Calculated properties

According to DFT-PBE, a (0001) slab of KPt2 [P6/mmm, No. 191] (another cut) has a surface formation energy of 0.64 J/m².
According to DFT (r2SCAN), the (210) surface of IrPtSi3 [Pnma] has a surface formation energy of 1.41 J/m².
At the r2SCAN+rVV10 level, the (01-15) surface of CaMo2N3 [R3m] shows a surface formation energy of 1.79 J/m².
According to DFT-PBE, the (100) surface of LiIrB [Fddd] has a surface formation energy of 1.73 J/m².
According to DFT-PBE, the (010) surface of Li2BaLaGe3 [Cmcm] has a surface formation energy of 0.71 J/m².
According to r2SCAN+rVV10, the (210) surface of Hf2ReAl [Fm-3m] has a surface formation energy of 2.54 J/m².
According to DFT (r2SCAN), a (0001) slab of NaTh3As4 [R-3m, No. 166] has a surface formation energy of 0.44 J/m².
At the r2SCAN+rVV10 level, a (1 1 1) slab of HfMoTc2 [Fm-3m, No. 225] shows a surface formation energy of 3.45 J/m².
According to DFT (r2SCAN), a (0 0 1) slab of V2Au6AlC [P2/m, No. 10] (another cut) has a surface formation energy of 0.86 J/m².
According to r2SCAN+rVV10, a (0 1 0) slab of CrB-type ThRu has a surface formation energy of 1.17 J/m².
According to DFT (r2SCAN), a (0 1 0) slab of Ba2Pt2Cu [Cmce, No. 64] has a surface formation energy of 0.46 J/m².
According to DFT-PBE, a (1 0 0) slab of BaAu [Pnma, No. 62] has a surface formation energy of 0.52 J/m².
According to DFT (r2SCAN), a (0 0 1) slab of Li2BaO2 [I4/mcm, No. 140] has a surface formation energy of 0.61 J/m².
According to r2SCAN+rVV10, the (100) surface of rock-salt ScBi [Fm-3m] has a surface formation energy of 0.68 J/m².
According to DFT (r2SCAN), a (1 1 1) slab of Sr2PdAu [Fm-3m, No. 225] has a surface formation energy of 0.64 J/m².
According to r2SCAN+rVV10, a (10-13) slab of Ba2ThN2 [P-3m1, No. 164] has a surface formation energy of 0.58 J/m².
According to DFT (r2SCAN), a (1 1 2) slab of SrPtP [I41md, No. 109] has a surface formation energy of 0.78 J/m².
According to DFT-PBE, the (001) surface of CsNi2P2 [I4/mmm] (another cut, no spin) has a surface formation energy of 0.54 J/m².
At the r2SCAN+rVV10 level, a (1 1 0) slab of inverse perovskite Ba3PbO (another cut) shows a surface formation energy of 0.95 J/m².
At the DFT (r2SCAN) level, a (01-12) slab of AcAgO2 [R-3m, No. 166] shows a surface formation energy of 0.55 J/m².
At the DFT-PBE level, the (211) surface of Th2Ga [I4/mcm] shows a surface formation energy of 1.16 J/m².
According to DFT (r2SCAN), a (1 1 1) slab of B2 RuGa has a surface formation energy of 2.23 J/m².
At the DFT-PBE level, the (001) surface of SrRu2Si2 [I4/mmm] (another cut) shows a surface formation energy of 1.08 J/m².
According to r2SCAN+rVV10, a (2 1 1) slab of HfRh [Pm-3m, No. 221] has a surface formation energy of 2.06 J/m².
According to DFT-PBE, the (111) surface of SrSn [Cmcm] has a surface formation energy of 0.47 J/m².
At the DFT (r2SCAN) level, a (1 0 0) slab of HoIrGa [Pnma, No. 62] shows a surface formation energy of 1.47 J/m².
According to r2SCAN+rVV10, a (3 1 0) slab of Ti3SnB [Pm-3m, No. 221] has a surface formation energy of 2.40 J/m².
At the DFT-PBE level, the (11-20) surface of ThNi2 [P6/mmm] (no spin) shows a surface formation energy of 1.51 J/m².
According to r2SCAN+rVV10, the (0001) surface of Cu2B3N3I2 [P321] (another cut) has a surface formation energy of 0.34 J/m².
According to r2SCAN+rVV10, a (10-12) slab of TlScS2 [P3m1, No. 156] has a surface formation energy of 0.46 J/m².
According to DFT-PBE, a (0001) slab of AuTiS2 [P-6m2, No. 187] has a surface formation energy of 0.79 J/m².
According to r2SCAN+rVV10, a (01-13) slab of BaCd2Sb2 [P-3m1, No. 164] has a surface formation energy of 0.61 J/m².